{"formula": "tetragonal PtPdNi4(113) surface", "sg": "P4/mmm", "xc": "r²SCAN", "work function [eV]": 4.83}
{"formula": "monoclinic SnBiCl5", "sg": "Cc", "xc": "r2SCAN+rVV10", "V/N [Å3/atom]": 26.0}
{"formula": "trigonal Ni3Ba2(0001) surface", "sg": "P-3m1", "xc": "r²SCAN", "work function [eV]": 2.71}
{"formula": "Cs2C2", "sg": "P-62m", "case": "(10-11) surface", "xc": "r²SCAN", "remark": "may be polar", "specific surface energy [J/m^2]": 0.25}
{"formula": "monoclinic SnZrY2O6", "sg": "C2", "xc": "r²SCAN", "ρ_calc [g/cm³]": 5.75, "energy relative to the most stable decomposition products [meV/atom]": 128, "E_coh [eV/atom]": 6.68}
{"formula": "orthorhombic Cr4Ca3SrO8", "sg": "Pmm2", "xc": "r2SCAN+U", "E_form [eV/atom]": -2.53}
{"formula": "cubic Mo4TiS8", "sg": "F-43m", "xc": "r²SCAN", "ρ_calc [g/cm³]": 4.80, "energy relative to the most stable decomposition products [meV/atom]": 55, "E_coh [eV/atom]": 4.91}
{"formula": "trigonal IrFe2O6", "sg": "P-31m", "xc": "r2SCAN+U", "elastic shear modulus [GPa]": 119, "modulus of elasticity [GPa]": 303}
{"formula": "orthorhombic ZrRhAlO5", "sg": "Pca21", "xc": "r²SCAN", "ρ_calc [g/cm³]": 5.55, "energy relative to the most stable decomposition products [meV/atom]": 93, "E_coh [eV/atom]": 6.25}
{"formula": "hexagonal BaNaP", "sg": "P63/mmc", "xc": "HSEsol", "E_form [eV/atom]": -0.84}
{"formula": "hexagonal VTiN2", "sg": "P63/mmc", "xc": "r²SCAN", "V/N [Å3/atom]": 9.2}
{"formula": "α-LiSiON", "case": "ion: Li, by: vacancy, directions: 1", "xc": "a search for hops corrected in HSE06 (with a learned potential, which alone relaxed some or all structures)", "Li vacancy migration barrier along the lowest-energy path (HSE06) [eV]": 0.14}